DFT results

In<sub>2</sub>MgZn (R-3m) was studied in r2SCAN meta-GGA, where its ρλ along the worst axis equals 16.5 ×10⁻¹⁶ Ω m².
Ac<sub>2</sub>K<sub>3</sub>O<sub>6</sub>Sr (C2/m) was studied in r2SCAN meta-GGA, where its ρλ along the worst axis equals 278 ×10⁻¹⁶ Ω m² and its current spin polarization equals -100 %.
CaSb<sub>6</sub>Y<sub>5</sub> (C2/m) was studied in r2SCAN+rVV10, where its ρλ along the worst axis equals 43.3 ×10⁻¹⁶ Ω m².
Fe<sub>2</sub>GaSc (Pmma) was studied in r2SCAN meta-GGA, where its ρλ along the worst axis equals 19.8 ×10⁻¹⁶ Ω m² and its current spin polarization equals 55 %.
Co<sub>4</sub>P<sub>4</sub>Ta<sub>5</sub> (I4/m) was studied in r2SCAN meta-GGA, where its ρλ along the worst axis equals 31.6 ×10⁻¹⁶ Ω m².
Ca<sub>2</sub>YZn<sub>9</sub> (R-3m) was studied in r2SCAN meta-GGA, where its ρλ along the worst axis equals 14.9 ×10⁻¹⁶ Ω m².
Cu<sub>3</sub>GaGe<sub>4</sub>Sr<sub>2</sub> (P-4m2) was studied in r2SCAN meta-GGA, where its ρλ along the worst axis equals 41.3 ×10⁻¹⁶ Ω m².
Within r2SCAN+rVV10, La6Bi2PTe3 (C2/m) is found to have a ρλ along the worst axis of 54.3 ×10⁻¹⁶ Ω m².